First-principles data

When ordered Rh3As0.5P1.5 (Fmm2, orthorhombic) is calculated with DFT-r2SCAN (remark: doubtful: the cell and its end members may not have kept one structure), the mixing energy relative to Rh3P2 and Rh3As2 in the P-4m2 structure is 0.988 meV/atom.